Relaxed structures from a DFT study of Au on W's site at the ⟨100⟩ edge dislocation in W (Im-3m)

They can include metastable forms and reference structures, such as a clean host or a free molecule. Learned potentials proposed many of the starting structures, and made any amorphous part.

The defect in the dipole's cell (AuW587), relaxed in PBEsol with the first 382 atoms held:
588
Lattice="33.445 0 0 0.0809 31.2054 2.2307 0 0 8.9226" pbc="T T T"
W 2.45 0.112 2.232
W 15.821 0.064 2.232
W 5.795 0.27 2.232
W 12.425 0.322 2.232
W 9.115 0.389 2.233
W 24.232 1.835 2.231
W 20.968 1.888 2.232
W 27.504 1.912 2.231
W 30.802 2.045 2.232
W 17.658 2.068 2.232
W 0.664 2.185 2.232
W 3.999 2.333 2.232
W 14.274 2.309 2.232
W 7.396 2.539 2.232
W 10.779 2.627 2.232
W 22.636 4.068 2.231
W 25.859 4.076 2.231
W 19.402 4.161 2.232
W 29.096 4.163 2.231
W 16.137 4.323 2.232
W 32.348 4.284 2.231
W 2.171 4.414 2.232
W 12.809 4.541 2.233
W 5.481 4.56 2.232
W 8.957 4.834 2.232
W 21.084 6.326 2.231
W 24.266 6.288 2.231
W 27.449 6.329 2.231
W 17.896 6.437 2.232
W 30.641 6.422 2.231
W 0.392 6.541 2.232
W 14.69 6.59 2.232
W 3.595 6.667 2.232
W 11.393 6.681 2.233
W 6.807 6.814 2.232
W 22.718 8.534 2.231
W 25.854 8.534 2.232
W 19.59 8.608 2.232
W 28.993 8.598 2.231
W 16.487 8.743 2.232
W 32.126 8.707 2.232
W 1.792 8.837 2.232
W 13.454 8.913 2.232
W 4.85 8.987 2.232
W 7.802 9.185 2.233
W 10.563 9.183 2.232
W 21.205 10.814 2.231
W 24.3 10.77 2.231
W 27.401 10.803 2.231
W 18.135 10.932 2.232
W 30.495 10.9 2.231
W 0.12 11.032 2.232
W 15.109 11.109 2.232
W 3.159 11.185 2.232
W 12.132 11.34 2.232
W 6.156 11.366 2.233
W 9.147 11.52 2.232
W 31.969 13.237 2.232
W 16.683 13.304 2.232
W 1.557 13.392 2.232
W 13.679 13.516 2.232
W 4.576 13.559 2.232
W 7.603 13.698 2.233
W 10.657 13.694 2.232
W 33.437 15.603 2.232
W 15.21 15.702 2.232
W 3.022 15.76 2.233
W 6.063 15.893 2.233
W 9.124 15.944 2.233
W 12.184 15.875 2.233
W 1.46 17.969 2.232
W 4.512 18.101 2.233
W 13.72 18.072 2.232
W 7.584 18.179 2.233
W 10.661 18.172 2.233
W 2.935 20.306 2.233
W 6.028 20.403 2.233
W 9.13 20.437 2.233
W 12.224 20.392 2.233
W 4.436 22.608 2.233
W 7.576 22.673 2.232
W 10.712 22.672 2.233
W 2.789 24.784 2.233
W 5.981 24.877 2.233
W 9.164 24.918 2.233
W 12.345 24.88 2.233
W 1.082 26.922 2.233
W 4.334 27.044 2.233
W 14.027 27.045 2.232
W 7.571 27.131 2.233
W 10.794 27.138 2.233
W 32.765 29.021 2.232
W 15.771 29.138 2.232
W 2.628 29.161 2.232
W 5.926 29.295 2.233
W 12.462 29.318 2.232
W 9.198 29.371 2.233
W 17.608 31.142 2.232
W 30.98 31.095 2.232
W 0.782 0.036 4.463
W 4.119 0.189 4.463
W 14.101 0.205 4.463
W 7.46 0.346 4.463
W 10.766 0.388 4.463
W 22.601 1.844 4.462
W 25.863 1.861 4.462
W 19.317 1.969 4.462
W 29.15 1.976 4.462
W 32.454 2.115 4.462
W 15.971 2.182 4.463
W 2.324 2.257 4.463
W 5.684 2.424 4.463
W 12.457 2.529 4.462
W 9.075 2.605 4.463
W 21.022 4.102 4.462
W 24.245 4.059 4.462
W 27.475 4.113 4.462
W 17.77 4.238 4.462
W 30.719 4.221 4.462
W 0.532 4.348 4.462
W 14.488 4.428 4.463
W 3.808 4.481 4.462
W 7.179 4.674 4.463
W 10.594 4.912 4.462
W 22.674 6.297 4.462
W 25.855 6.3 4.462
W 19.489 6.374 4.462
W 29.042 6.37 4.462
W 16.29 6.512 4.463
W 32.237 6.48 4.462
W 1.988 6.603 4.462
W 5.187 6.731 4.463
W 13.061 6.655 4.463
W 8.479 6.904 4.462
W 24.284 8.525 4.462
W 21.151 8.563 4.462
W 27.423 8.559 4.462
W 30.56 8.65 4.462
W 18.032 8.67 4.462
W 0.24 8.77 4.463
W 14.951 8.826 4.463
W 3.329 8.908 4.463
W 11.968 9.009 4.462
W 6.335 9.067 4.464
W 9.197 9.36 4.463
W 22.75 10.782 4.462
W 25.85 10.777 4.462
W 28.95 10.845 4.462
W 19.666 10.865 4.462
W 16.614 11.014 4.463
W 32.033 10.962 4.462
W 1.644 11.107 4.463
W 13.614 11.212 4.463
W 4.661 11.273 4.463
W 7.637 11.475 4.463
W 10.658 11.481 4.463
W 0.043 13.313 4.463
W 15.179 13.408 4.463
W 3.068 13.475 4.463
W 6.085 13.639 4.463
W 12.176 13.619 4.463
W 9.13 13.722 4.463
W 1.507 15.683 4.463
W 4.54 15.831 4.463
W 13.7 15.797 4.463
W 7.59 15.933 4.464
W 10.656 15.926 4.463
W 2.984 18.04 4.463
W 12.194 18.133 4.463
W 6.046 18.15 4.464
W 9.123 18.187 4.464
W 4.48 20.361 4.463
W 7.579 20.429 4.463
W 10.68 20.424 4.464
W 2.869 22.557 4.463
W 6.007 22.647 4.463
W 12.279 22.643 4.463
W 9.146 22.681 4.463
W 4.387 24.836 4.464
W 7.574 24.906 4.463
W 10.756 24.91 4.463
W 2.711 26.986 4.463
W 5.955 27.093 4.463
W 9.185 27.148 4.463
W 12.408 27.104 4.463
W 0.975 29.091 4.463
W 4.28 29.231 4.463
W 14.113 29.237 4.463
W 7.566 29.345 4.463
W 10.829 29.363 4.463
W 32.647 31.17 4.463
W 2.45 0.112 6.693
W 15.821 0.064 6.694
W 5.795 0.27 6.694
W 12.425 0.322 6.694
W 9.115 0.389 6.694
W 24.232 1.835 6.693
W 20.968 1.888 6.693
W 27.504 1.912 6.693
W 30.802 2.045 6.693
W 17.658 2.068 6.693
W 0.664 2.185 6.693
W 3.999 2.333 6.693
W 14.274 2.309 6.694
W 7.396 2.539 6.694
W 10.779 2.627 6.694
W 22.636 4.068 6.693
W 25.859 4.076 6.693
W 19.402 4.161 6.693
W 29.096 4.163 6.693
W 16.137 4.323 6.693
W 32.348 4.284 6.693
W 2.171 4.414 6.693
W 12.809 4.541 6.694
W 5.481 4.56 6.694
W 8.957 4.834 6.694
W 21.084 6.326 6.693
W 24.266 6.288 6.693
W 27.449 6.329 6.693
W 17.896 6.437 6.693
W 30.641 6.422 6.693
W 0.392 6.541 6.693
W 14.69 6.59 6.693
W 3.595 6.667 6.693
W 11.393 6.681 6.694
W 6.807 6.814 6.693
W 22.718 8.534 6.693
W 25.854 8.534 6.693
W 19.59 8.608 6.693
W 28.993 8.598 6.693
W 16.487 8.743 6.693
W 32.126 8.707 6.693
W 1.792 8.837 6.693
W 13.454 8.913 6.693
W 4.85 8.987 6.694
W 7.802 9.185 6.694
W 10.563 9.183 6.694
W 21.205 10.814 6.693
W 24.3 10.77 6.692
W 27.401 10.803 6.693
W 18.135 10.932 6.693
W 30.495 10.9 6.693
W 0.12 11.032 6.693
W 15.109 11.109 6.693
W 3.159 11.185 6.693
W 12.132 11.34 6.693
W 6.156 11.366 6.694
W 9.147 11.52 6.694
W 31.969 13.237 6.693
W 16.683 13.304 6.693
W 1.557 13.392 6.693
W 13.679 13.516 6.694
W 4.576 13.559 6.694
W 7.603 13.698 6.694
W 10.657 13.694 6.694
W 33.437 15.603 6.694
W 15.21 15.702 6.693
W 3.022 15.76 6.694
W 6.063 15.893 6.694
W 9.124 15.944 6.694
W 12.184 15.875 6.694
W 1.46 17.969 6.694
W 4.512 18.101 6.694
W 13.72 18.072 6.694
W 7.584 18.179 6.694
W 10.661 18.172 6.694
W 2.935 20.306 6.694
W 6.028 20.403 6.694
W 9.13 20.437 6.694
W 12.224 20.392 6.694
W 4.436 22.608 6.694
W 7.576 22.673 6.694
W 10.712 22.672 6.694
W 2.789 24.784 6.694
W 5.981 24.877 6.694
W 9.164 24.918 6.694
W 12.345 24.88 6.694
W 1.082 26.922 6.694
W 4.334 27.044 6.694
W 14.027 27.045 6.694
W 7.571 27.131 6.694
W 10.794 27.138 6.694
W 32.765 29.021 6.693
W 15.771 29.138 6.694
W 2.628 29.161 6.694
W 5.926 29.295 6.694
W 12.462 29.318 6.694
W 9.198 29.371 6.694
W 17.608 31.142 6.693
W 30.98 31.095 6.693
W 0.782 0.036 8.924
W 4.119 0.189 8.924
W 14.101 0.205 8.925
W 7.46 0.346 8.925
W 10.766 0.388 8.925
W 22.601 1.844 8.924
W 25.863 1.861 8.924
W 19.317 1.969 8.924
W 29.15 1.976 8.924
W 32.454 2.115 8.924
W 15.971 2.182 8.924
W 2.324 2.257 8.924
W 5.684 2.424 8.925
W 12.457 2.529 8.924
W 9.075 2.605 8.925
W 21.022 4.102 8.924
W 24.245 4.059 8.924
W 27.475 4.113 8.924
W 17.77 4.238 8.924
W 30.719 4.221 8.924
W 0.532 4.348 8.924
W 14.488 4.428 8.925
W 3.808 4.481 8.924
W 7.179 4.674 8.924
W 10.594 4.912 8.924
W 22.674 6.297 8.924
W 25.855 6.3 8.924
W 19.489 6.374 8.924
W 29.042 6.37 8.923
W 16.29 6.512 8.924
W 32.237 6.48 8.924
W 1.988 6.603 8.924
W 5.187 6.731 8.925
W 13.061 6.655 8.925
W 8.479 6.904 8.924
W 24.284 8.525 8.924
W 21.151 8.563 8.924
W 27.423 8.559 8.924
W 30.56 8.65 8.924
W 18.032 8.67 8.924
W 0.24 8.77 8.924
W 14.951 8.826 8.924
W 3.329 8.908 8.924
W 11.968 9.009 8.924
W 6.335 9.067 8.925
W 9.196 9.36 8.925
W 22.75 10.782 8.924
W 25.85 10.777 8.924
W 28.95 10.845 8.924
W 19.666 10.865 8.924
W 16.614 11.014 8.925
W 32.033 10.962 8.924
W 1.644 11.107 8.925
W 13.614 11.212 8.924
W 4.661 11.273 8.925
W 7.637 11.475 8.925
W 10.658 11.481 8.925
W 0.043 13.313 8.925
W 15.179 13.408 8.924
W 3.068 13.475 8.924
W 6.085 13.639 8.925
W 12.176 13.619 8.925
W 9.13 13.722 8.925
W 1.507 15.683 8.924
W 4.54 15.831 8.924
W 13.7 15.797 8.924
W 7.59 15.933 8.924
W 10.656 15.926 8.924
W 2.984 18.04 8.924
W 12.194 18.133 8.924
W 6.046 18.15 8.924
W 9.123 18.187 8.924
W 4.48 20.361 8.924
W 7.579 20.429 8.924
W 10.68 20.424 8.924
W 2.869 22.557 8.924
W 6.007 22.647 8.924
W 12.279 22.643 8.924
W 9.146 22.681 8.924
W 4.387 24.836 8.924
W 7.574 24.906 8.924
W 10.756 24.91 8.924
W 2.711 26.986 8.924
W 5.955 27.093 8.924
W 9.185 27.148 8.924
W 12.408 27.104 8.924
W 0.975 29.091 8.924
W 4.28 29.231 8.924
W 14.113 29.237 8.924
W 7.566 29.345 8.924
W 10.829 29.363 8.924
W 32.647 31.17 8.924
W 22.771 13.033 2.231
W 25.848 13.028 2.231
W 19.711 13.132 2.232
W 28.918 13.107 2.232
W 21.247 15.328 2.229
W 24.309 15.26 2.232
W 27.37 15.315 2.229
W 18.22 15.501 2.232
W 30.408 15.451 2.232
W 22.777 17.509 2.231
W 25.828 17.512 2.233
W 19.754 17.686 2.229
W 28.848 17.658 2.229
W 31.869 17.818 2.231
W 16.748 17.899 2.231
W 24.293 19.676 2.231
W 21.306 19.845 2.23
W 27.265 19.854 2.231
W 30.263 20.027 2.228
W 18.324 20.089 2.228
W 33.306 20.175 2.232
W 15.294 20.272 2.232
W 28.564 22.232 2.23
W 19.988 22.273 2.229
W 31.631 22.37 2.231
W 1.302 22.498 2.232
W 16.942 22.457 2.233
W 13.84 22.597 2.231
W 21.984 24.393 2.245
W 26.58 24.439 2.231
W 29.833 24.539 2.229
W 18.735 24.604 2.231
W 33.037 24.664 2.232
W 15.535 24.769 2.232
W 24.107 26.252 2.197
W 20.67 26.632 2.236
W 27.991 26.648 2.242
W 31.265 26.791 2.232
W 17.307 26.878 2.231
W 22.593 28.634 2.231
W 25.982 28.61 2.226
W 19.171 28.892 2.232
W 29.443 28.877 2.236
W 24.309 30.803 2.231
W 20.99 30.913 2.233
W 27.619 30.924 2.234
W 22.884 21.964 2.27
W 25.63 22.036 2.288
W 24.308 13.017 4.462
W 21.237 13.072 4.462
W 27.385 13.058 4.462
W 18.192 13.209 4.462
W 30.446 13.168 4.462
W 22.776 15.278 4.462
W 25.842 15.274 4.462
W 19.73 15.405 4.462
W 28.89 15.379 4.462
W 31.922 15.525 4.463
W 16.715 15.6 4.462
W 24.303 17.487 4.462
W 21.255 17.576 4.462
W 27.345 17.57 4.462
W 30.36 17.737 4.462
W 18.251 17.791 4.462
W 33.385 17.895 4.462
W 15.238 17.993 4.462
W 22.778 19.714 4.462
W 25.795 19.738 4.462
W 28.763 19.941 4.463
W 19.818 19.976 4.462
W 31.78 20.102 4.463
W 1.394 20.244 4.463
W 16.815 20.185 4.462
W 13.764 20.34 4.463
W 24.238 21.859 4.462
W 21.443 22.15 4.462
W 27.11 22.153 4.462
W 30.103 22.3 4.463
W 18.465 22.364 4.462
W 33.189 22.436 4.463
W 15.394 22.535 4.463
W 24.896 24.406 4.463
W 20.35 24.502 4.462
W 28.231 24.483 4.462
W 31.439 24.602 4.463
W 1.191 24.726 4.463
W 17.143 24.692 4.462
W 13.941 24.833 4.463
W 22.5 26.425 4.463
W 26.268 26.558 4.463
W 29.635 26.727 4.462
W 18.98 26.771 4.462
W 32.901 26.857 4.463
W 15.666 26.968 4.463
W 24.302 28.555 4.463
W 20.91 28.741 4.462
W 27.752 28.783 4.462
W 17.467 29.02 4.462
W 31.111 28.951 4.462
W 22.657 30.836 4.462
W 25.955 30.836 4.462
W 19.311 31.016 4.462
W 29.304 31.017 4.462
W 25.628 22.038 6.635
W 22.771 13.033 6.693
W 25.848 13.028 6.693
W 19.711 13.132 6.693
W 28.918 13.107 6.692
W 21.247 15.328 6.695
W 24.308 15.259 6.692
W 27.37 15.315 6.695
W 18.22 15.5 6.692
W 30.408 15.451 6.692
W 22.777 17.509 6.693
W 25.828 17.512 6.692
W 19.754 17.686 6.695
W 28.848 17.658 6.696
W 31.869 17.818 6.694
W 16.748 17.899 6.694
W 24.294 19.676 6.694
W 21.305 19.845 6.694
W 27.265 19.855 6.694
W 30.263 20.027 6.697
W 18.324 20.088 6.696
W 33.306 20.175 6.694
W 15.295 20.272 6.693
W 22.882 21.962 6.656
W 28.563 22.233 6.695
W 19.987 22.273 6.695
W 31.631 22.37 6.694
W 1.302 22.498 6.694
W 16.941 22.457 6.692
W 13.839 22.598 6.694
W 21.984 24.393 6.678
W 26.579 24.44 6.696
W 29.833 24.539 6.697
W 18.735 24.604 6.694
W 33.037 24.664 6.693
W 15.535 24.769 6.693
W 24.107 26.25 6.729
W 20.67 26.632 6.688
W 27.991 26.648 6.683
W 31.265 26.791 6.693
W 17.307 26.878 6.694
W 22.593 28.634 6.694
W 25.983 28.611 6.698
W 19.171 28.893 6.693
W 29.443 28.877 6.689
W 24.309 30.803 6.693
W 20.99 30.913 6.692
W 27.619 30.925 6.69
W 24.309 13.02 8.923
W 21.237 13.072 8.923
W 27.385 13.058 8.923
W 18.193 13.212 8.924
W 30.445 13.17 8.924
W 22.776 15.279 8.923
W 25.842 15.275 8.923
W 19.731 15.405 8.923
W 28.891 15.378 8.923
W 31.923 15.527 8.924
W 16.715 15.602 8.924
W 24.302 17.477 8.923
W 21.261 17.585 8.923
W 27.339 17.578 8.923
W 30.357 17.737 8.924
W 18.253 17.791 8.923
W 33.384 17.897 8.924
W 15.239 17.994 8.924
W 22.809 19.735 8.924
W 25.766 19.758 8.924
W 19.83 19.987 8.924
W 28.75 19.952 8.923
W 31.777 20.106 8.923
W 1.394 20.244 8.925
W 16.818 20.189 8.923
W 13.765 20.341 8.924
W 21.517 22.146 8.924
Au 24.254 22.123 8.923
W 27.022 22.166 8.923
W 30.071 22.304 8.924
W 18.493 22.367 8.923
W 33.182 22.436 8.924
W 15.401 22.535 8.923
W 20.36 24.491 8.923
W 28.231 24.482 8.924
W 24.815 24.638 8.927
W 31.438 24.6 8.924
W 1.192 24.725 8.924
W 17.144 24.689 8.924
W 13.941 24.833 8.924
W 22.4 26.439 8.924
W 26.361 26.602 8.924
W 29.635 26.727 8.924
W 18.984 26.764 8.924
W 32.901 26.856 8.924
W 15.667 26.967 8.924
W 24.299 28.554 8.923
W 20.894 28.751 8.923
W 27.791 28.805 8.923
W 17.469 29.02 8.924
W 31.114 28.952 8.924
W 22.657 30.835 8.924
W 25.958 30.839 8.923
W 19.308 31.02 8.924
W 29.312 31.022 8.924
